* β-NiGa: PBE density of electronic states g(E) within roughly 0.2 eV on either side of the Fermi level 0.452 states/eV per atom, average Fermi velocity 6.749 10⁵ m/s, intraband plasma frequency ωp (isotropic average) 7.049 eV, product of resistivity and electron mean free path, averaged over directions 7.210 10⁻¹⁶ Ω m²
* CaPb₂ in P6₃/mmc: r2SCAN a-axis length 5.469 Å, c 7.468 Å, ρ 7.802 g cm⁻³, average nearest-neighbour interatomic distance 3.314 Å, minimum distance from Ca to its nearest neighbors 3.550 Å, d_max from Ca to its first coordination shell 3.799 Å
* rutile-type ZrO2 in P42/mnm: SevenNet-l3i5 (machine-learned potential) formation energy from the elements -3.3 eV/atom [lab value: ZrO2 (monoclinic, P21/c): formation enthalpy = -258.5 kcal/mol, or -3.737 eV/atom (298 K)]
* Na₂YAgBr₆ in Fm3̄m: r2SCAN formation energy from the elements -1.6 eV/atom
* K3P in P63/mmc, +1.8% shear strain between [1-100] and [0001]: PBE0 computed direct gap Eg,dir 1.597 eV
* CaBaHfZrO6 in Pm, +1% uniaxial strain along [100]: SevenNet-0+D3(BJ) (machine-learned potential) E_strained − E_unstrained 0.715 meV atom⁻¹, uniaxial normal stress (compression negative) 1.594 GPa
* InGaS₃ in R3̄, -1.5% uniaxial strain along [0001]: PBE mean transverse normal strain 0.364 %
* Au₂Ag₇Sn₃ in Amm2, +1.2% shear strain between [010] and [100]: PET-OMAD-S (machine-learned potential) E_strained − E_unstrained 0.054 meV atom⁻¹, σ_shear 0.118 GPa